Simulation summary

- α-cristobalite SiO₂ cut along the (101) plane and hydroxylated to 4.9 Q³ Si–OH groups per nm², etch step (*CH2)SiF2(CH3) + HCl(g) → *CH3 + SiClF2(CH3)(g) (HCl breaking the last Si-C back bond), 1.63 nm² slab model: r2SCAN+rVV10 r(C–H) (newly formed bond, product) 1.09 angstrom